1. AgSe2O5 (space group C2/c): r²SCAN+D3(BJ) formation energy from the elements -0.63 eV atom⁻¹
2. Ge6SSe4Te (space group P3m1): PBEsol formation energy from the elements -0.22 eV atom⁻¹
3. HfV2C2 (space group R-3m): r²SCAN formation energy from the elements -0.69 eV atom⁻¹
4. Y3PdAg2 (space group P-3m1): LAK formation energy from the elements -0.41 eV atom⁻¹
5. ordered NbGa0.5Al1.5 (space group R-3m): PET-MAD-S 1.6 (machine-learned potential) formation energy from the elements -0.33 eV atom⁻¹
6. SrLaPt2Ge6 (space group Amm2): PBEsol formation energy from the elements -0.75 eV atom⁻¹
7. SnPb5SiC (space group I-4): r²SCAN formation energy from the elements 0.59 eV atom⁻¹
8. Pb5SnTe6 (space group C2/m): PBEsol formation energy from the elements -0.36 eV atom⁻¹
9. Rb2KAt3 (space group P-3m1): TM formation energy from the elements -1.50 eV atom⁻¹
10. In2Al2NSb3 (space group P-4m2): r²SCAN+SOC formation energy from the elements -0.02 eV atom⁻¹
11. BaSb2B2O7 (space group R32): SevenNet-l3i5+D3(BJ) (machine-learned potential) formation energy from the elements -2.18 eV atom⁻¹
12. Cs4Br2IClF4 (space group Amm2): HSE06 (remark: doubtful: it includes the strain energy of another functional's geometry) formation energy from the elements -1.88 eV atom⁻¹
13. MgHg2ZnS4 (space group R3m): optB88-vdW formation energy from the elements -0.72 eV atom⁻¹
14. La2PTe (space group R-3m): HSE06 formation energy from the elements -1.90 eV atom⁻¹
15. InGa3PBi3 (space group P3m1): MS-B86bl (remark: doubtful: it includes the strain energy of another functional's geometry) formation energy from the elements 0.06 eV atom⁻¹
16. TaMo2 (space group Fd-3m): PET-MAD-S 1.6 (machine-learned potential) formation energy from the elements -0.08 eV atom⁻¹
17. CaIn2Ge2 (space group P-3m1): PBEsol formation energy from the elements -0.30 eV atom⁻¹
18. HfPtCuIn (space group F-43m): MS1 formation energy from the elements -0.63 eV atom⁻¹
19. HfW2C2 (space group R-3m): LAK (remark: doubtful: it includes the strain energy of another functional's geometry) formation energy from the elements -0.38 eV atom⁻¹
20. Li2SnGeTe4 (space group Fmm2): SCAN+rVV10 (remark: doubtful: it includes the strain energy of another functional's geometry) formation energy from the elements -0.45 eV atom⁻¹
21. Sb4S5 (space group P2_1): rVV10 formation energy from the elements -0.25 eV atom⁻¹
22. TaNb3C2Sb2 (space group P3m1): LDA (remark: doubtful: it includes the strain energy of another functional's geometry) formation energy from the elements -0.45 eV atom⁻¹
23. Y2CuAl (space group Fm-3m): WC formation energy from the elements -0.31 eV atom⁻¹
24. BaGeF4 (space group P4/mmm): SevenNet-l3i5 (machine-learned potential) formation energy from the elements -2.91 eV atom⁻¹
25. K2MnF2Cl4 (space group I4/mmm): rMS-RPBEl formation energy from the elements -1.80 eV atom⁻¹
26. Ge2As2S2Te3 (space group R3m): OFR2 (remark: doubtful: it includes the strain energy of another functional's geometry) formation energy from the elements -0.03 eV atom⁻¹
27. Ag2Fe2SeTe3 (space group C2): MACE-MPA-0 (machine-learned potential) (remark: not the ground state) formation energy from the elements 0.02 eV atom⁻¹
28. B3PSb2 (space group P3m1): HSE06 formation energy from the elements 0.18 eV atom⁻¹
29. AgAlS2 (space group P63/mmc): PBEsol formation energy from the elements -0.74 eV atom⁻¹
30. AgICl6 (space group Fm-3m): PBEsol formation energy from the elements -0.28 eV atom⁻¹
31. Sc2SiSe (space group R-3m): LDA formation energy from the elements -1.28 eV atom⁻¹
32. Ag2ZnGeSe4 (space group I-4): PBEsol+D3(BJ) formation energy from the elements -0.22 eV atom⁻¹